DFT results

* bare Ru(0001), surface Ru atom (bonded to 9 Ru, and to C of the adsorbate; 0.1 Å above the adsorbate-free surface's top heavy atom; one of 2 alike) beside reacted GaEt3 (split into C2H5Ga (on Ru) and 2 × C2H5 (on Ru)), coverage 0.99 per nm²: r2SCAN ΔSCF on r2SCAN+rVV10 geometries (remark: its lab check passed, but had no case like this; other products may be lower) Ru 3d5/2 binding energy (referenced to the Fermi level, calibrated to one measured line) 279.76 eV, Ru 3d5/2 relative binding energy (substrate line set to zero) -0.23 eV, initial-state contribution to the Ru 3d5/2 core-level shift relative to the substrate peak -0.18 eV, final-state relaxation term in BE(Ru 3d5/2) − BE(substrate Ru 3d5/2) -0.05 eV
* clean (110) surface of RuAl, surface Ru atom (bonded to 6 Al and 4 Ru, and to Ge and Cl of the adsorbate; 0.2 Å above the adsorbate-free surface's top heavy atom) beside reacted GeCl4 (split into ClGe (on Ru) and 3 × Cl (on Al and Ru)), θ = 1.00 nm⁻²: PBEsol ΔSCF on r2SCAN+rVV10 geometries (remark: its lab check passed, but had no case like this; its calibration, in a metal, may not carry over; other products may be lower) Ru 3d5/2 binding energy (referenced to the Fermi level, calibrated to one measured line) 278.98 eV